Calculated properties

| compound | space group | method | remark | formation enthalpy [eV/atom] |
|---|---|---|---|---|
| Ba2AuSi | R3m | r2SCAN meta-GGA | - | -0.59 |
| tetragonal Cd2Zn3O5 | #119 | r2SCAN meta-GGA | - | -1.42 |
| Li2IrSb | F-43m | GGA-PBEsol | - | -0.42 |
| BSi2As | I-42d | optB88-vdW | doubtful: it includes the strain energy of another functional's geometry | -0.05 |